Calculated properties

Randomly placed Cl atoms on Mo sites in Mo₃Si [Pm3̄n] (c = 6.2/100 per lattice site, or 8% relative to Mo sites only) was studied in PBEsol (remark: many defects may have changed form on relaxing), where its d_min(Cl–Cl) equals 2.56 Å, its minimum Cl–Si nearest-neighbor distance equals 2.41 Å, its minimum Cl–Mo nearest-neighbor distance equals 2.33 Å, its d_min(Si–Si) equals 3.73 Å, its minimum Si–Mo nearest-neighbor distance equals 2.44 Å and its d_min(Mo–Mo) equals 2.36 Å.